Computed values

At the r2SCAN ΔSCF level, a pair made of a P antisite on the In site and a P antisite on the In site in indium(III) phosphide (charge 0, atom: P with 4 P at 2.25 to 2.82 Å, part of the defect) (remark: such values missed their lab check, which had only other elements; one k-point can split like atoms by about 0.3 eV) shows a ΔEB(P 2p) relative to the perfect crystal of 1.83 eV, an initial-state P 2p binding-energy shift with respect to the pristine crystal of 1.62 eV and a ΔEB(P 2p) due to final-state effects (vs. the pristine host) of 0.21 eV.
At the r2SCAN ΔSCF level, a pair made of As on the Te site and P on the Te site in cadmium telluride (charge +2, atom: P with 1 As at 2.34 Å and 3 Cd at 2.50 to 2.60 Å, part of the defect) (remark: such values missed their lab check, which had only other elements) shows a P 2p binding energy minus that of phosphorus substituting for tellurium in charge state -1 of 1.58 eV, an initial-state component of the P 2p XPS chemical shift, referenced to phosphorus substituting for tellurium in the -1 charge state of 1.54 eV and a final-state component of the P 2p CLS (vs. P_Te with q = -1) of 0.04 eV.